At the DFT (r2SCAN) level, Si at the Σ3 (111)[1-10] symmetric tilt grain boundary in bcc W (most stable interstitial site, one solute atom per 0.70 nm²) (remark: this method missed its lab check) shows an E$_{seg}$ relative to a substitutional site in bulk W (negative if bound) of -1.65 eV.